Computed values

transition-state theory on rev-vdW-DF2//r²SCAN+rVV10 run on disordered RuO2 layer on Ru(0001), with 3.8 OH per nm² (a model of ruthenium's native oxide), reaction Ru(EtCp)2 → C14H17Ru* + H* (by C-H scission; Ru(EtCp)2 = bis(ethylcyclopentadienyl)ruthenium) at a full inhibitor layer of butanethiol (bound by BuSH + OH* → C4H9S* + H2O; 3.8 per nm²), less one molecule per cell,, 1.57 nm² cell, gas at 10 Pa (remark: not checked against measurements; an unconfirmed saddle; its electronic state is in doubt; one patch of a glass that a learned potential made; the reference layer relaxed to a lower form; with estimated vibrations) finished: Arrhenius activation energy at 250 °C, relative to the adsorbed state = 2.09 eV, log10[k(250 °C)/s⁻¹] for the adsorbed precursor state reacting = -6.5, log10 of the one-way (forward) rate per site in s⁻¹ at 250 °C, with no reverse reaction = -13.9
transition-state theory on optB88-vdW//r²SCAN+rVV10 run on clean (110) surface of copper, reaction MoCl5 → MoCl4* + Cl*, 1.08 nm² supercell, gas pressure 10 Pa (remark: r2SCAN+rVV10 missed its lab check on sticking probabilities; the saddle may be that of another motion) finished: Arrhenius activation energy at 250 °C, relative to the adsorbed state = 0.23 eV, log10[k(250 °C)/s⁻¹] for the adsorbed precursor state reacting = 10.5, log10(k_−1/s⁻¹) for the reverse step at 250 °C = 4.8, base-10 logarithm of the reactive sticking coefficient, 250 °C = 0.0
transition-state theory on r²SCAN+rVV10 run on bare cubic TaN(100), distorted, reaction MoCl5 → MoCl4* + Cl* at a full inhibitor layer of 3-hexyne (bound by hexyne → C6H9* + ½ H2; 3.2 per nm²), 1.54 nm² supercell, gas pressure 10 Pa (remark: not checked against measurements; each molecule is taken to wait as the bound ion; from a constrained structure, not a true saddle; the adsorbed precursor is ionized, so this holds only at about one per cell; the ideal slab's distortion is peculiar to this cell; the inhibitors move aside, over an unknown barrier; the top may be a constrained point on the way into the layer; with estimated vibrations) finished: Arrhenius activation energy at 400 °C, relative to the adsorbed state = 1.51 eV, base-10 logarithm of the Arrhenius A factor for reaction from the adsorbed precursor state in s⁻¹ at 400 °C = 10.4, log10[k(400 °C)/s⁻¹] for the adsorbed precursor state reacting = -0.8, log10 of the one-way (forward) rate per site in s⁻¹ at 400 °C, with no reverse reaction = -1.3
transition-state theory on HSE06-D3(BJ)//r²SCAN+rVV10 run on amorphous MoO3 surface bearing 4.1 OH groups per square nanometer, a model of the native oxide on Mo metal, reaction Ru(EtCp)2 → C14H17Ru* + H* (by C-H scission; Ru(EtCp)2 = bis(ethylcyclopentadienyl)ruthenium) at a full inhibitor layer of butylphosphonic acid (bound by BuPO3H2 + OH* → PC4H10O3* + H2O; 3.4 per nm²), 1.46 nm² supercell, gas pressure 10 Pa (remark: not checked against measurements; a structure isn't fully relaxed; from a constrained structure, not a true saddle; one patch of a glass that a learned potential made; with estimated vibrations) finished: Arrhenius activation energy at 250 °C, relative to the adsorbed state = 2.06 eV, log10[k(250 °C)/s⁻¹] for the adsorbed precursor state reacting = -6.3, log10(k_−1/s⁻¹) for the reverse step at 250 °C = 1.3, log10 of the one-way (forward) rate per site in s⁻¹ at 250 °C, with no reverse reaction = -16.5